{"formula": "In vacancy decorated with 2 H atoms near the amorphous HfO2/amorphous In2O3 interface", "case": "a-In2O3 side of interface 1, d = 0.8 Å", "xc": "TASK", "remark": "one site in one model; a metastable level in HSE06; the glass itself may hold the carrier; the same calculation in HSE06 missed its lab check", "transition level above valence band of amorphous In2O3 (0/-1) [eV]": 0.15}